First-principles data

formula & system & method & remark & Ru 3d5/2 binding energy (referenced to the Fermi level, calibrated to one measured line) [eV] & Ru 3d5/2 chemical shift referenced to the substrate's own Ru 3d5/2 line [eV] & initial-state term of ΔE_B(Ru 3d5/2) relative to the substrate line [eV] & Ru 3d5/2 XPS shift due to final-state effects, measured from the substrate's own peak [eV] \\
\hline
Ru(0001), with a quarter layer of O in hcp hollows (2×2) & surface Ru atom (bonded to O and 9 Ru, and to Cl of the adsorbate; 1.1 Å below the adsorbate-free surface's top heavy atom; one of 2 alike) beside the adsorbed product of the step HfCl4 → HfCl3* + Cl*, coverage 0.99 per nm² & r2SCAN ΔSCF on r2SCAN+rVV10 geometries & its lab check passed, but had no case like this; the product may have lower forms & 280.10 & 0.10 & 0.18 & -0.08 \\